DFT results

Task: estimate the rev-vdW-DF2 result for MoO2Br2* + SiCl3* → MoO2Br* + SiBrCl3* on Mo/Si-terminated t-MoSi2(110).
Answer: Mo-Br distance in the transition state (breaking bond) 3.41 Å, Br-Si distance in the transition state (forming bond) 3.35 Å, magnitude of the transition state's imaginary frequency (rigid slab) 61 cm-1, net Bader charge on the adsorbate in the transition state -1.97 e and zero-point correction to the forward barrier -0.02 eV